Simulation summary

- ordered Sc0.75Al0.25N in R-3m, #166, (11-20) surface, t_film = 7.8 Å: PBEsol surface energy σ 2.9 J m-2
- WNi in P4/mmm: r2SCAN formation energy 0.1 eV/atom